Within HSE06, Ca on Ga's site next to Mn on Ga's site in wurtzite GaN [P63mc] (charge -1, spin 2, about Cs symmetry, nucleus: Ca with 4 N at 2.22 to 2.26 Å, part of the defect, 3.15 Å from the atom with the most spin) (remark: the isotropic part lacks core polarization) is found to have an isotropic ⁴³Ca hyperfine coupling a of -0.01 MHz and an axial ⁴³Ca hyperfine coupling b (A∥ = a + 2b) of -0.17 MHz.